gaseous SiHMe2Cl⁺, doublet, cation of: chlorodimethylsilane by ωB97X-D3(BJ) => Hirshfeld atomic spin population of the lone hydrogen atom on the central silicon 0.03, min. Hirshfeld spin on one Me ligand 0.05, highest Hirshfeld spin population among the methyl ligands 0.64, Hirshfeld Nα − Nβ for the Cl atom 0.10